DFT results

Formula & Space group & System & Functional & Result \\
\hline
SnIn₂MgAs₄ & I4̄2m, No. 121 & - & r2SCAN+rVV10 & shear modulus 26 GPa; Young's modulus 69 GPa \\
calcite LuBO₃ & R3̄c, No. 167 & temperature: 300 & Boltzmann equation in r2SCAN & mean lattice thermal conductivity in r2SCAN at 300 K 8.9 W/(m K); lattice thermal conductivity in its worst direction at 300 K by the Boltzmann equation in r2SCAN 8.60 W/(m K); ratio of the best direction's lattice thermal conductivity to the worst's at 300 K by the Boltzmann equation in r2SCAN 1.10; mean width of the phonons, as a share of their frequency, at 300 K by the Boltzmann equation in r2SCAN 1.65 %; share of the lattice thermal conductivity that is tunnelling between modes at 300 K by the Boltzmann equation in r2SCAN 2.54 % \\
TiCaO₂ & P6₃/mmc, No. 194 & - & DFT-HSE06 & formation energy -2.65 eV per atom \\
Al₂AuTa₃C & Fd3̄m, No. 227 & - & DFT-r2SCAN & density 12.91 g/cm³; energy above competing phases -18 meV/atom; cohesive energy 6.57 eV/atom; states at Fermi level 0.32 per eV per atom \\
Li₅SiSb₄(100) surface & P4/m, No. 83 & - & DFT-r2SCAN & work function 3.87 eV \\
CdAu₅Si & P4/mmm, No. 123 & - & DFT-r2SCAN & bulk modulus 131 GPa \\
WB3 & P-3m1 & - & DFT-r2SCAN & density 10.28 g/cm³; energy above competing phases 19 meV/atom; cohesive energy 6.91 eV/atom; states at Fermi level 0.08 per eV per atom \\
InNi₄Tl₃O₁₄(101̄4) surface & R3̄m, No. 166 & no spin & r2SCAN+U & ionization potential 5.24 eV \\
SnZn₂HgK₂Te₆ & C2/c, No. 15 & temperature: 300 & r2SCAN+rVV10 & lattice thermal conductivity in its best direction at 300 K by the Boltzmann equation in r2SCAN 0.33 W/(m K); mean lattice thermal conductivity with one isotope of each element at 300 K by the Boltzmann equation in r2SCAN 0.28 W/(m K); share of the heat-carrying phonons' scattering that is by four-phonon collisions at 300 K by the Boltzmann equation in r2SCAN 20.2 %; free path beyond which half of the heat is carried at 300 K by the Boltzmann equation in r2SCAN 9.8 nm; lattice thermal conductivity along a at 300 K by the Boltzmann equation in r2SCAN 0.33 W/(m K); lattice thermal conductivity along b at 300 K by the Boltzmann equation in r2SCAN 0.30 W/(m K) \\
CdHg₂K₂S₄(101) surface & Pbcn, No. 60 & - & r2SCAN+rVV10 & surface energy 0.36 J/m² \\
Cu₄Ge₂HI₄Br & P3̄m1, No. 164 & - & HSE06+D3 & computed band gap 1.34 eV \\
CaNa₂Si₄ & R3̄m, No. 166 & - & DFT-r2SCAN & resistivity at 300 K 48.1 μΩ cm \\
stannite GaZn₂CuSe₄ & I4̄2m, No. 121 & - & DFT-r2SCAN & formation energy -0.71 eV per atom \\
AlYN₂ & P3₁21, No. 152 & - & DFT-r2SCAN & computed band gap 3.75 eV \\
Be5Sb2SiTe4 & P-4m2 & - & DFT-HSE06 & computed band gap 1.71 eV \\
SnZnO₂ & Pnnm, No. 58 & - & r2SCAN+rVV10 & volume 15.5 Å³ per atom \\
GaTlCs₆Sb₄(001) surface & Cm, No. 8 & - & DFT-r2SCAN & surface energy 0.14 J/m² \\
2H-CuFeO2 & P63/mmc & gap: HSE06, wavelength: 589, thickness: 30 & r2SCAN+U with independent particles and HSE06's gap, at long wavelengths & long-wave refractive index by independent particles 2.58; long-wave birefringence by independent particles 0.108 \\
In₆Te₁₁Se₄ & Cm, No. 8 & - & r2SCAN+rVV10 & formation energy -0.36 eV per atom \\
V₂ZnK₂O₇ & P4₂/mnm, No. 136 & - & r2SCAN+U & density 3.00 g/cm³; energy above competing phases -17 meV/atom \\
Hf3(BO3)4 & I-43d & - & DFT-HSE06 & computed band gap 6.65 eV \\
LuCuZnAsP & P3m1 & - & DFT-r2SCAN & density 7.58 g/cm³; energy above competing phases 1 meV/atom; cohesive energy 4.01 eV/atom \\
SnZnCu & F4̄3m, No. 216 & - & DFT-r2SCAN & redness a* less yellowness b* 15 \\
ZrAuGa & F-43m & temperature: 300 & derived from AMSET without the carriers' screening of phonons (r2SCAN's bands fitted to HSE06's, with spin-orbit coupling), and from the phonons' Boltzmann equation (r2SCAN) & peak figure of merit with holes at 900 K for the lattice scaled from 300 K 0.97 \\